## Ta2NiIrP2 [Pmn21], 2 + 2 superlattice
DFT-PBEsol results
average DOS within approximately ±0.4 eV of the Fermi level: 0.560 states/eV per atom

## ZrTiTaVN2 [No. 28], 2/2 superlattice
DFT (LDA) results
average DOS within approximately ±0.4 eV of the Fermi level: 0.501 states/eV per atom